Computed values

We ran r²SCAN on Re3Ru (Imm2) and found that its atomic volume is 14 Å3/atom.
When Rb4NaAgLi2Te4 (I-42m) is calculated with PET-MAD-S 1.6 (machine-learned potential), the atomic volume is 34 Å3/atom.